Calculated properties

Crystal, Functional, Remark, κAF at 600 K [W m-1 K-1]
amorphous Ge38Se33Ga29, r2SCAN+rVV10, a learned potential made the glass; this method failed its lab check; its conductivities tend to be low, 0.307